First-principles data

Task: estimate the transition-state theory on optB88-vdW//r2SCAN+rVV10 result for the reaction O-H* + Ru(dmpd)2 → O-Ru(dmpd)* + Hdmpd (Ru(dmpd)2 = bis(2,4-dimethylpentadienyl)ruthenium) at a full inhibitor layer of acetic acid (bound by AcOH + OH* → C2H3O2* + H2O; 3.4 per nm²), less one molecule per cell, on amorphous SiO2 with 4.1 OH per nm² (1.45 nm² cell, gas at 10 Pa) (remark: not checked against measurements; a lower path may exist; a spectator ligand has slipped on or left its metal; an unconfirmed saddle; one patch of a glass that a learned potential made; the separated products may be too high; the slab has a lower form; with estimated vibrations).
Answer: log10(net TOF / s⁻¹) at 150 °C, without competing reactions -14.1, log10(net TOF / s⁻¹) at 250 °C, without competing reactions -11.7 and log10(net TOF / s⁻¹) at 350 °C, without competing reactions -10.1

Task: estimate the transition-state theory on rev-vdW-DF2//r2SCAN+rVV10 result for the reaction N-H* + Ru(EtCp)(NC4H4) → N-Ru(EtCp)* + pyrrole (Ru(EtCp)(NC4H4) = (ethylcyclopentadienyl)(pyrrolyl)ruthenium) on non-crystalline Si3N4 with 4.3 surface NH2 and 4.3 surface NH per square nanometer (supercell area 1.16 nm², p_gas = 10 Pa) (remark: this method missed its lab check on sticking probabilities; its edge-sharing tetrahedra may be unusually reactive; one patch of a glass that a learned potential made; the slab has a lower form).
Answer: log10(net TOF / s⁻¹) at 150 °C, without competing reactions -12.9, log10(net TOF / s⁻¹) at 250 °C, without competing reactions -9.7, log10(net TOF / s⁻¹) at 350 °C, without competing reactions -7.6 and log10(net TOF / s⁻¹) at 450 °C, without competing reactions -6.0